First-principles data

1. B4C (Cm), Cl on C's site, on the 2a site with 4 B neighbours at a mean 1.56 Å: DD-RSH-CAM d_min(Cl–B), q = +3 1.77 Å, distance of the Cl atom from the lattice site, charge +3 0.10 Å, d_min(Cl–B), q = +2 1.82 Å, distance of the Cl atom from the lattice site, charge +2 0.23 Å, d_min(Cl–B), q = +1 1.83 Å, distance of the Cl atom from the lattice site, charge +1 0.24 Å
2. cubic BAs (F4̄3m, cubic), Cl(As) center: hybrid DFT (HSE06) d_min(Cl–B), q = +2 2.20 Å, distance of the Cl atom from the lattice site, charge +2 0.08 Å, d_min(Cl–B), q = 0 1.96 Å, distance of the Cl atom from the lattice site, charge 0 0.35 Å
3. BN (F4̄3m, cubic), Cl(N) center: DFT (r2SCAN) d_min(Cl–B), q = +2 1.85 Å, distance of the Cl atom from the lattice site, charge +2 0.01 Å, d_min(Cl–B), q = +1 1.82 Å, distance of the Cl atom from the lattice site, charge +1 0.01 Å, d_min(Cl–B), q = 0 1.83 Å, distance of the Cl atom from the lattice site, charge 0 0.04 Å